Calculated properties

Compound & Case & Functional & Remark & Single-atom adsorption strength relative to the gas-phase atom (higher = more strongly bound) [eV] \\
\hline
isolated Pd adatom on H-terminated Si(100)-(2×1) (one H per dimer atom) & including any reaction with the surface & r²SCAN+rVV10 & this method missed its lab check; an atom lies within the surface; it reacts with the surface, and a lower structure may well be missing & 4.06 \\
isolated Mn adatom on a 1T-HfS$_2$ monolayer & unreacted with the surface & r²SCAN+rVV10 & this method missed its lab check & 2.40 \\
individual Mn atom on an uncovered InP(110) substrate & unreacted with the surface & r²SCAN+rVV10 & this method missed its lab check; the intact adatom is only metastable & 2.50 \\
isolated Ta adatom on a 1T-SnS$_2$ monolayer & including any reaction with the surface & DFT-PBEsol & the same calculation in r2SCAN+rVV10 missed its lab check; it reacts with the surface, and a lower structure may well be missing & 7.91 \\
individual Sn atom on an uncovered RuAl(110) substrate & unreacted with the surface & r²SCAN+rVV10 & this method missed its lab check; the program warned about an electronic state; the slab's magnetism may be an artefact & 4.65 \\
Ag monomer on monolayer MoSe$_2$ & unreacted with the surface & DFT-PBEsol & the same calculation in r2SCAN+rVV10 missed its lab check & 0.82 \\
a single Zn adatom on α-cristobalite SiO2(101) with 2.4 OSiMe3 and 2.4 OH per nm² & unreacted with the surface & r²SCAN+rVV10 & this method missed its lab check; an atom lies within the surface & 0.23 \\
Zn/Cu(111) (single adatom) & unreacted with the surface & RPBE & the same calculation in r2SCAN+rVV10 missed its lab check & 0.73 \\
a single Fe adatom on hydroxylated monoclinic HfO2(-111), with 2.3 terminal OH and 2.3 bridging OH per nm² & unreacted with the surface & r²SCAN+rVV10 & this method missed its lab check & 2.09 \\
Ti monomer on monolayer MoTe$_2$ & unreacted with the surface & rev-vdW-DF2 & the same calculation in r2SCAN+rVV10 missed its lab check & 2.02 \\
single Al adatom on bare C54-TiSi2(001) & unreacted with the surface & DFT-PBEsol & the same calculation in r2SCAN+rVV10 missed its lab check; rests on an intact structure that is metastable against reacting with the surface; the thin slab distorts; the surface is metastable, as it has a lower form & 3.39 \\
single Co adatom on TiN(111), with a full layer of O in the places of the next N, and H on one O in three & unreacted with the surface & r²SCAN+rVV10 & this method missed its lab check; rests on an intact structure that is metastable against reacting with the surface; an idealized termination & 1.78 \\